DFT results

Crystal; Space group; Functional; Bulk modulus [GPa]
rhombohedral Zr₂Pt₂GeSi; R3m; PBEsol; 163
tetragonal MoWPt₆Cu₄; I4/mmm; EAM (force field); 194